{"compound": "H_i defect in amorphous In-Sn oxide, cation ratio In:Sn = 5:1", "method": "DD-PBE0", "remark": "a learned potential made the glass; not checked against measurements", "standard deviation across samples of the (+1/-1) charge transition level, using the most stable site for each charge state (hydride only for charge -1) [eV]": 0.12}
{"compound": "a-In-Si-Zn-O (In:Si:Zn = 3:1:2) containing an H_i defect", "method": "HSE06", "remark": "a learned potential made the glass; not checked against measurements; the RPA puts such levels lower in energy", "standard deviation across samples of the (+1/-1) charge transition level, using the most stable site for each charge state (hydride only for charge -1) [eV]": 0.14}